{"formula": "single Ru adatom on the Cu(100) surface alloy with 25 at.% Pt in the outermost layer", "xc": "r2SCAN+rVV10", "remark": "this method missed its lab check on metal adatoms; the adatom is metastable, as it's lower once it enters or rearranges the surface; the added element's arrangement is assumed", "ΔE_ads from the free atom (negative = exothermic) [eV]": -4.032}